DFT results

## pseudobrookite-type MgTi2O5, Co-for-Ti substitution (CoTi), 1 out of 12
HSE06 results
remark: doubtful: it includes the strain energy of another functional's geometry
substitution energy: 8.12 eV